Computed values

crystal; symmetry; case; theory; remark; result
monoclinic HfO2; No. 14; substitutional Nb impurity at the Hf site, net magnetization 0 μB (q = +1), 1 μB (q = 0); DD-r²SCAN; such values missed their lab check; emission width at 0 K (electron capture at charge +1) 0.59 eV
4H-SiC; -; substitutional O impurity at the C site next to a vacant Si site, at the h site of C and the k site of Si, spin moment 2 μB in charge state 0 and 1 μB in charge state -1; r2SCAN; such values missed their lab check; "emission width at 0 K (electron capture at charge 0) 0.33 eV; emission width at 0 K (hole capture at charge -1) 0.36 eV"
β-Si3N4; -; substitutional Sb impurity at the Si site, total magnetic moment 1 μB for q = 0 and 0 μB for q = -1, metastable configuration at q = -1; DD-r²SCAN; "one charge is never the lowest (negative U); such values missed their lab check"; "emission width at 0 K (electron capture at charge 0) 0.55 eV; emission width at 0 K (hole capture at charge -1) 0.57 eV"
diamond cubic Si; No. 227; substitutional As atom next to C at an interstitial site, net magnetization 1 μB (q = 0), 0 μB (q = -1); r2SCAN; "it has rearranged away from the named sites; such values missed their lab check"; emission width at 0 K (hole capture at charge -1) 0.12 eV
alpha-quartz SiO2; No. 154; substitutional Os impurity at the Si site, total magnetic moment 3 μB for q = -1 and 2 μB for q = -2, metastable configuration at q = -1; r2SCAN; such values missed their lab check; emission width at 0 K (hole capture at charge -2) 0.54 eV
zincblende GaP; No. 216; substitutional Ru impurity at the Ga site, net magnetization 2 μB (q = -1), 3 μB (q = -2); HSE06; "the spin is unsure; such values missed their lab check"; "emission width at 0 K (electron capture at charge -1) 0.14 eV; emission width at 0 K (hole capture at charge -2) 0.15 eV"